[r²SCAN] tetragonal La₂Ir₃AuSn₄ (P4̄m2, No. 115): partial DOS of La 5d states at E_F per eV and La atom = 0.67, partial DOS of La 4f states at E_F per eV and La atom = 0.077, partial DOS of Ir 5d states at E_F per eV and Ir atom = 0.62, partial DOS of Au 5d states at E_F per eV and Au atom = 0.13, partial DOS of Sn 5s states at E_F per eV and Sn atom = 0.029, partial DOS of Sn 5p states at E_F per eV and Sn atom = 0.37
[r²SCAN] LaCuTeS (P21/c): electric field gradient V_zz at La = -9.04 ×10²¹ V/m², η of the EFG at La = 0.41, absolute value of eQV_zz/h at the lanthanum nucleus = 45.0 MHz, maximum lanthanum nuclear quadrupole resonance (NQR) frequency = 9.48 MHz, electric field gradient V_zz at Cu = -1.74 ×10²¹ V/m², η of the EFG at Cu = 0.46